Computed values

When a polar Pca2_1 Hf0.5Zr0.5O2(001) slab between the (110) faces of two molybdenum electrodes shorted together (8 cation planes thick, ordered alloy, bcc Mo strained to fit the film, abrupt single-domain model, polarization counted from cubic fluorite, with 1/2 O removed and 1/2 F added for each outermost cation at its top interface, polarized toward the top interface, at the interface that the polarization points away from) is calculated with r²SCAN+rVV10 (remark: not checked against measurements), the number of contacts per unit area between film O and electrode Mo atoms is 18.9 per nm², the d_min(O_film–Mo_electrode) is 2.07 angstrom, the interatomic distance averaged over O(film)···Mo(electrode) contacts is 2.18 angstrom, the number of contacts per unit area between film Hf and electrode Mo atoms is 12.6 per nm², the d_min(Hf_film–Mo_electrode) is 2.94 angstrom and the interatomic distance averaged over Hf(film)···Mo(electrode) contacts is 3.41 angstrom.
We ran r²SCAN+rVV10 on a polar Pca2_1 ZrO2(001) slab between the (110) faces of two molybdenum electrodes shorted together (6 cation planes thick, bcc Mo strained to fit the film, abrupt single-domain model, polarization counted from cubic fluorite, at the interface that the polarization points toward) (remark: not checked against measurements; the film reconstructed here) and found that its number of contacts per unit area between film O and electrode Mo atoms is 11.3 per nm², its d_min(O_film–Mo_electrode) is 2.08 angstrom, its interatomic distance averaged over O(film)···Mo(electrode) contacts is 2.16 angstrom, its number of contacts per unit area between film Zr and electrode Mo atoms is 27.5 per nm², its d_min(Zr_film–Mo_electrode) is 2.79 angstrom and its interatomic distance averaged over Zr(film)···Mo(electrode) contacts is 3.23 angstrom.
When a polar Pca2_1 HfO2(001) slab between the (110) faces of two molybdenum electrodes shorted together (4 cation planes thick, bcc Mo strained to fit the film, abrupt single-domain model, polarization counted from cubic fluorite, at the interface that the polarization points away from) is calculated with r²SCAN+rVV10 (remark: not checked against measurements), the number of contacts per unit area between film O and electrode Mo atoms is 19.1 per nm², the d_min(O_film–Mo_electrode) is 2.05 angstrom, the interatomic distance averaged over O(film)···Mo(electrode) contacts is 2.19 angstrom, the number of contacts per unit area between film Hf and electrode Mo atoms is 28.0 per nm², the d_min(Hf_film–Mo_electrode) is 2.94 angstrom and the interatomic distance averaged over Hf(film)···Mo(electrode) contacts is 3.44 angstrom.